Computed values

[HSE03] hexagonal GeSb4Te7, -2.4% biaxial strain in the (0001) plane: calculated band gap = 0.32 eV [experimental value: GeSb4Te7 (amorphous): optical gap 0.5 eV (film, optical transmission)]
[GW (G₀W₀@PBE)] TiO2 [P42/nmc]: calculated band gap = 3.78 eV [experimental value: TiO2 (phase not stated): band gap 3.0 eV (298 K)]
[r2SCAN] SnBr2, nanosheet: calculated band gap = 2.50 eV
[PBE] AlGe2TaO6 [Fm-3m, cubic]: calculated band gap = 2.07 eV
[PBE] BiAsSeTe2, sheet: calculated band gap = 0.55 eV
[mBJ] LuTaO4 [P-4m2, tetragonal]: calculated band gap = 3.99 eV
[optB88-vdW] KLiTaNbO6 [C2, monoclinic]: calculated band gap = 3.61 eV
[PBEsol] Ta5CN4 [R-3m, rhombohedral]: calculated band gap = 0.00 eV